Simulation summary

PdCu2Zn in I-4m2 / DFT (r2SCAN) / imaginary part of the interband dielectric function at 3 eV 7.9 / imaginary part of the interband dielectric function at 5 eV 6.0
LaGa2Ge in P4/mmm / DFT (r2SCAN) / imaginary part of the interband dielectric function at 3 eV 9.5 / imaginary part of the interband dielectric function at 5 eV 6.1
ScHf5Zr2 in Fmm2 / DFT (r2SCAN) / imaginary part of the interband dielectric function at 0.5 eV 34 / imaginary part of the interband dielectric function at 0.75 eV 45 / imaginary part of the interband dielectric function at 1 eV 44 / imaginary part of the interband dielectric function at 1.25 eV 30 / imaginary part of the interband dielectric function at 1.5 eV 25 / imaginary part of the interband dielectric function at 2 eV 27
Ti5MoRh4 in P4/mmm / DFT (r2SCAN) / imaginary part of the interband dielectric function at 3 eV 19 / imaginary part of the interband dielectric function at 5 eV 13